{"compound": "2H-MoTe2 (P63/mmc) with F on 6.25% of the Te sites (1.6×10²¹ cm⁻³)", "system": "bulk layered crystal, periodic array of neutral dopants, at the undoped r2SCAN+rVV10 lattice, a competing form, site symmetry m", "method": "r2SCAN+rVV10", "remark": "not checked against measurements", "energy referenced to the most stable defect geometry with local symmetry 3m [eV]": -0.02, "average distance from F to its nearest neighbors [angstrom]": 2.415, "shortest bond length around F [angstrom]": 2.181, "max. F NN distance [angstrom]": 2.882, "off-site displacement of the fluorine atom [angstrom]": 0.62, "total spin moment per impurity [μB]": 1}
{"compound": "reaction CpH* → (Cp)* + H* on Al/Cu-terminated θ-CuAl2(101)", "method": "harmonic transition-state theory on rev-vdW-DF2", "remark": "this method missed its lab check on barriers", "log₁₀ of the forward rate constant kf (s⁻¹) at 200 °C": 10.0, "log₁₀ of the forward rate constant kf (s⁻¹) at 300 °C": 10.9, "log₁₀ of the forward rate constant kf (s⁻¹) at 400 °C": 11.5, "lg(k_rev/s⁻¹) at 300 °C, site-normalised, unit coverages": 5.4, "log10 γ at 300 °C, γ = reaction probability per gas-surface collision": -1.5}
{"compound": "Cl at the Σ3 (111)[1-10] symmetric tilt grain boundary in bcc W", "system": "interstitial, 2.87 solute atoms per nm²", "method": "PBEsol + SOC + Landauer transport", "remark": "the same calculation in r2SCAN missed its lab check on pure metals' clean boundaries; the solute changed the boundary's structure; the functionals differ widely on the added resistance; may not be converged; the boundary changed form in its last relaxation", "additional specific resistance due to the solute [fΩ m²]": -0.060, "specific resistance (resistance × area) [fΩ m²]": 1.38, "⟨R⟩, average electron reflection probability [%]": 52.3, "G/A (Landauer) [×10¹⁵ S/m²]": 0.3776}
{"compound": "Si(100)-(2×1), with one F on each dimer atom", "system": "one impact of a neutral 25 eV Ne atom, incident along the normal, on a line that passes 1.31 Å from Si 2.5 Å below the top and 0.63 Å from Si 3.9 Å below the top, slab at 0 K, depths below the host's highest atom, negative above it", "method": "r2SCAN molecular dynamics", "remark": "one trajectory, not a mean", "distance of the incident particle from the nearest target atom 532.7 fs into the simulation [angstrom]": 2.41}
{"compound": "germanium (100)-(2×1) surface with one SH group and one hydrogen atom per dimer and the groups lined up on one side of the row", "system": "band of the Ge-H stretch of GeH bonded to three Ge (one mode per cell) at the reacting site before the step S-H* + MoO2Cl2 → S-MoO2Cl* + HCl, cell area 1.3 nm²", "method": "DFT (PBEsol)", "harmonic vibrational wavenumber ν̃ [cm-1]": 1996}
{"compound": "free-standing (010) slab of polar orthorhombic (Pca21) HfO2 with 6 cation layers", "system": "polar axis c, 2×1 cell, bare, doped with 2 Gd for Hf and 1 O vacancy per 53 Å² cell, dopants in the second cation layer at the face with the higher vacuum level before doping", "method": "LDA on r2SCAN+rVV10 geometries", "remark": "not checked against measurements", "E_sol vs. Gd2O3 (bixbyite, consumed) and HfO2 (monoclinic, released) [eV per Gd]": -0.342, "vacuum-level offset relative to its undoped value (high-E_vac face minus low-E_vac face, labelled prior to doping) [eV]": -0.41}
{"compound": "non-crystalline In–Ga–Zn oxide with [In]:[Ga]:[Zn] = 2:1:2", "system": "O atom (bonded to 2 In and 1 Zn; 3.94 Å from the defect) at interstitial H (charge -1; as H on metal; nearest metals Zn at 1.7 Å, Ga at 2.0 Å, Zn at 2.0 Å, Ga at 3.1 Å and Zn at 3.2 Å)", "method": "HSE06 on r2SCAN geometries", "remark": "such values missed their lab check; a learned potential made the glass; usually not the lowest form at this charge", "C_Q(¹⁷O) [MHz]": 5.75}
{"compound": "bare rutile GeO2(110)", "system": "ordered monolayer of the sulfonic acid C8H18O3S (R-SO3H → RSO3* + H*, R = octyl, H* on a surface anion)", "method": "BEEF-vdW on rev-vdW-DF2 geometries", "remark": "not checked against measurements; sensitive to the slab's thickness; a small difference, which magnifies errors", "reaction energy per additional molecule as coverage goes from 2.80 to 3.74 nm⁻² (negative if favourable) [eV]": -0.9}
{"compound": "hexagonal La2O3", "space_group": "P-3m1", "system": "N on O's site next to Y on La's site, charge 0, spin 1/2, on the O site with 6 La at a mean 2.73 Å, about Cs symmetry, nucleus: O with 4 La at 2.36 to 2.40 Å, 3.1 Å from the atom with the most spin", "method": "PBEsol on HSE06 geometries", "a_iso(¹⁷O) [MHz]": -0.76, "anisotropic ¹⁷O hyperfine coupling constant b (A∥ = a + 2b) [MHz]": -2.16, "¹⁷O quadrupole coupling constant [MHz]": -0.27, "Voronoi spin population of the atom [electrons]": 0.014}
{"compound": "CH3CH on Al-terminated NiAl(100)", "method": "rev-vdW-DF2", "smallest bond length between C of the adsorbate and Al of the surface [angstrom]": 2.03, "longest carbon-hydrogen bond length in the adsorbate [angstrom]": 1.11, "r(C–C) within the adsorbate [angstrom]": 1.52}
{"compound": "β-Si3N4(0001) functionalized with 6.0 NH2 and 6.0 NH per square nanometer", "system": "reaction N-H* + TiCp(NMe2)3 → N-Ti(C5H5)(NMe2)2* + HNMe2 (first ligand exchange), 1.50 nm² supercell", "method": "HSE06-D3(BJ)//r2SCAN+rVV10", "position of the reacted slab's lowest empty electronic state relative to E_vac after release of any product gas [eV]": -1.29}
{"compound": "reaction Hacac* → acac* + H* on Ni/Si-terminated NiSi(010) (axes b < a < c)", "system": "Hacac: acetylacetone (enol), acac: acetylacetonate", "method": "r2SCAN+rVV10//rev-vdW-DF2", "remark": "the same calculation in rev-vdW-DF2 missed its lab check", "activation energy from the adsorbed reactant [eV]": 0.37, "ETS relative to the gas-phase reactant [eV]": -2.41}
{"compound": "an extra Y atom in organosilicate glass (SiCOH) with one methyl group to three Si", "system": "charge +1, Fermi level at mid-gap, mean over cells' lowest sites", "method": "PBEsol on r2SCAN geometries", "remark": "not checked against measurements; the glass is a bond-switching model", "E_sol vs. bulk Y [eV]": -0.85, "solution energy relative to a free Y atom [eV]": -5.46}
{"compound": "CoCp(CO)2 adsorbed on bare wurtzite ZnO(10-10)", "system": "molecular adsorbate, areal density 0.75 nm⁻²", "method": "rev-vdW-DF2//r2SCAN+rVV10", "remark": "not checked against measurements", "electronic adsorption energy ΔE_ads, exothermic negative [eV]": -1.69}
{"compound": "vapor-phase conversion of Pt(CH3)2(CO) into Pt(CH3)2(NH2)2(CO) via N2H4 oxidative addition", "method": "ωB97M-V//ωB97X-D3(BJ)", "remark": "this method missed its lab check on transition metals' reaction enthalpies", "enthalpy of reaction at 298 K [kJ mol⁻¹]": -48.3, "ΔrG(100 °C, 1 bar) [kJ mol⁻¹]": 17.1, "ΔrG(200 °C, 1 bar) [kJ mol⁻¹]": 33.9, "ΔrG(300 °C, 1 bar) [kJ mol⁻¹]": 50.3, "ΔrG(400 °C, 1 bar) [kJ mol⁻¹]": 66.2}
{"compound": "non-crystalline In–Ga–Zn oxide with [In]:[Ga]:[Zn] = 1:4:1", "system": "O atom (bonded to 1 In, 2 Ga and 1 Zn; 3.94 Å from the defect) at an O vacancy holding one H (charge -1; as H on metal; the missing O was bonded to 1 In, 2 Ga and 1 Zn; nearest metals Zn at 2.1 Å, In at 2.2 Å, Ga at 2.2 Å, Ga at 2.8 Å and Zn at 3.1 Å)", "method": "HSE06 on r2SCAN geometries", "remark": "such values missed their lab check; a learned potential made the glass; it may ionize in a larger cell; metals trap two of the electrons, and in HSE06 such forms are almost never as stable as charge +1; the sign means little, as η is near 1", "C_Q(¹⁷O) [MHz]": 1.55}
{"compound": "non-crystalline In–Ga–Zn oxide with [In]:[Ga]:[Zn] = 1:3:6", "system": "Zn atom (bonded to 4 O; 1.91 Å from the defect) at an O vacancy (charge +2; the missing O was bonded to 2 Ga and 1 Zn; nearest metals Ga at 1.8 Å, Zn at 1.9 Å, Ga at 2.7 Å, In at 3.1 Å and Zn at 3.1 Å)", "method": "DFT (r2SCAN)", "remark": "not checked against measurements; a learned potential made the glass; without the cell's charged background, about 0.2 eV higher per unit of positive charge; with the core hole its sign may differ", "initial-state Zn 1s core-level binding energy shift relative to the Zn average in the defect-free film [eV]": 0.27, "change in the atom's initial-state Zn 1s binding energy on introducing the defect [eV]": 0.23}
{"compound": "alpha-cristobalite SiO2 (101) surface carrying 4.9 × 10¹⁴ single silanols/cm²", "system": "band of the Hf-O stretch of OH bonded to Hf (mixed with the bend of OH bonded to Hf; the 3rd highest in wavenumber of 3 such; 2 modes per cell) at the reacting site before the step Hf-O-H* + AlMe3 → Hf-O-AlMe2* + CH4 (earlier: HfCl4 binds at O-H and loses Cl as HCl, then H2O replaces the grafted group's Cl with OH, releasing HCl (three times)), cell area 1.6 nm²", "method": "rev-vdW-DF2", "d_avg of the bonds involved in the stretching mode [angstrom]": 2.028}
{"compound": "product complex (PC) for WOF4 + HBr → WOBrF3 + HF (protolysis, gas phase)", "system": "2S+1 = 1", "method": "r2SCAN-D4//ωB97X-D3(BJ)", "remark": "not checked against measurements", "enthalpy at 298 K with respect to the infinitely separated reactants [kJ mol⁻¹]": -5.6}
{"compound": "gas-phase reaction TaI5 + H2O2 → Ta(OOH)I4 + HI", "method": "ωB97X-D3(BJ)", "distance between the Ta and I atoms of the reacting bond in the first reactant [angstrom]": 2.61, "Mayer bond order in reactant 1 of the Ta–I bond involved in the reaction": 1.26, "Hirshfeld charge of Ta in the first reactant [e]": 0.34, "length of the reacting H–O bond in the second reactant [angstrom]": 0.97, "H-O Mayer BO (reacting bond, reactant 2)": 0.98}
{"compound": "N_O near the a-SiO2/a-InGaZnO4 interface", "system": "mixed Ga/In coordination (1 Ga, 2 In), 1.3 Å inside a-InGaZnO4 from interface 1", "method": "TASK", "remark": "one site in one model; includes a wider rearrangement of the stack; not converged with the cell's size; an unsure charge correction; the same calculation in HSE06 missed its lab check", "defect effective U parameter centered on charge state +3 [eV]": -0.21}
{"compound": "corundum (Al2O3)", "system": "(La_Al–V_O) defect complex, charge -1, spin 1/2, about C1 symmetry, nucleus: O with 4 Al at 1.86 to 2.06 Å, 2.9 Å from the atom with the most spin", "method": "r2SCAN on HSE06 geometries", "remark": "in a test radical the isotropic part was over 25% off the all-electron value", "a_iso(¹⁷O) [MHz]": -27.8, "anisotropic ¹⁷O hyperfine coupling constant b (A∥ = a + 2b) [MHz]": -3.08}
{"compound": "pristine Si0.5Ge0.5(100) with buckled dimers in a p(2×2) arrangement", "system": "F atom (bonded to Si of the surface) of reacted SiF4 (split into F3Si (on Ge) and F (on Si)), coverage 0.82 × 10¹⁴ cm⁻²", "method": "r2SCAN ΔSCF on r2SCAN+rVV10 geometries", "remark": "its lab check passed, but had no case like this; one random arrangement of the alloy; other products may be lower", "F 1s binding energy (referenced to the vacuum level of the adsorbate-free surface, calibrated to one measured line) [eV]": 690.40}
{"compound": "CH3CH(CH3)NCHCHNC(CH3)CH3(ads) → CH3C(CH3)NCHCH(ads) + CH3CH(CH3)N(ads) on Ni2Al3(10-11) with Al termination", "method": "RPBE//rev-vdW-DF2", "remark": "not checked against measurements", "ΔEr (each adsorbed species calculated separately) [eV]": -0.54}
{"compound": "clean GaN(0001)-2×2 with Ga adatoms", "system": "reaction B(C2H5)3(g) → B(C2H5)2* + C2H5* (dissociative adsorption; B(C2H5)2 goes to the Ga adatom and C2H5 to the Ga rest atom) at an adatom and the nearest rest atom (bare Ga and bare Ga), 1.05 nm² cell", "method": "RPBE//r2SCAN+rVV10", "remark": "not checked against measurements", "adsorption energy before reaction, E(adsorbed) − E(separated) [eV]": 0.82, "reaction energy from separated reactants to product [eV]": 1.15}
{"compound": "NbAl3", "space_group": "I4/mmm", "system": "Hf on Al's site, the lowest of the inequivalent sites", "method": "PBEsol on r2SCAN geometries", "remark": "not checked against measurements", "heat of solution of hafnium (references: bulk Hf and bulk Al) [eV]": 0.85}
{"compound": "4H-SiC", "space_group": "P63mc", "system": "Sc on Si's site next to interstitial O, 4H polytype, charge +1, spin 1, on the quasi-cubic site of Si, about C1 symmetry, nucleus: Si with 1 O at 1.68 Å and 3 C at 1.84 to 1.86 Å, 2.63 Å from the atom with the most spin", "method": "hybrid DFT (HSE06)", "remark": "the ground state is unsure; the isotropic part lacks core polarization", "isotropic hyperfine constant a(²⁹Si) [MHz]": -15.9, "²⁹Si anisotropic HFCC A_aniso (A∥ = A_iso + 2A_aniso) [MHz]": -2.03}
{"compound": "gaseous Gd(C13H28N3)(C5H5)2 (C13H28N3 has SMILES CC(C)N=C([N-]C(C)C)N(C(C)C)C(C)C)", "system": "from the crystal, s.g. P21/c, 4 f.u./primitive cell, hypothetical packing copied from the Y compound", "method": "rev-vdW-DF2", "total dipole moment [D]": 2.89, "average Gd–N bond length [angstrom]": 2.365, "average Gd–C bond length [angstrom]": 2.688}
{"compound": "bixbyite Y2O3(111) with 3.1 bridging OH nm⁻², after Br substitution of 1.0 OH nm⁻²", "system": "1.94 nm² surface cell", "method": "RPBE//r2SCAN+rVV10", "change in vacuum level on surface modification, aligned to the potential in the slab interior [eV]": 0.76}
{"compound": "gaseous TaF4(OtBu)", "system": "name: (tert-butoxo)tetrafluorotantalum", "method": "binary-encounter-Bethe (BEB) theory on G0W0 levels//ωB97X-D3(BJ)", "remark": "not checked against measurements", "maximum total electron-impact ionization cross section [Å²]": 20.4, "peak position of the electron-impact ionization cross section [eV]": 94}
{"compound": "a 3-atom Mg cluster on Pt(111)", "system": "lowest form found, unreacted with the surface", "method": "DFT (PBEsol)", "remark": "the same calculation in r2SCAN+rVV10 missed its lab check", "energy released per atom when isolated adatoms aggregate into the cluster (positive if exothermic) [eV]": -0.16, "energy required to detach a single atom from the cluster onto the bare surface as an isolated adatom [eV]": -0.23, "energy per metal atom referenced to the bulk phase of the metal [eV]": -1.38, "per-atom atomisation energy of the adsorbed cluster into gas-phase atoms, leaving the clean slab [eV]": 3.09}
{"compound": "missing O atom near the interface of SiO2 with 4H-SiC(1-100)", "system": "0.4 Å into the amorphous SiO2 from interface 1, at a site bonded to 2 Si, Fermi level at the VBM of 4H-SiC, against O2 molecules", "method": "DFT (r2SCAN)", "remark": "one site in one model; its rebonding leaves an atom further out short of a bond; involves a charge that breaks a bond of the interface's own; not checked against measurements", "ΔHf (q = -1) [eV]": 7.57, "ΔHf (q = -2) [eV]": 10.41}